Calculations on TlAlS2 (I4/mcm) with DFT-LDA (remark: doubtful: it includes the strain energy of another functional's geometry) yield a ΔEf of -0.87 eV/atom.

Calculations on Sc2TaAsO8 (No. 65) with r2SCAN meta-GGA yield a ΔEf of -2.85 eV/atom.

Calculations on Ca3Sb2S4Te2 (No. 166) with MACE-MPA-0+D3(BJ) (machine-learned potential) yield a ΔEf of -1.34 eV/atom.

Calculations on In7Sb2 (No. 162) with MS-PBEl yield a ΔEf of 0.04 eV/atom.